DFT results

carbon, isolated sheet, in-plane uniaxial ε = +1.2%, ⊥ shortest lattice translation by DFT-PBE (remark: without LO-TO splitting) → highest zone-center phonon 1556 cm-1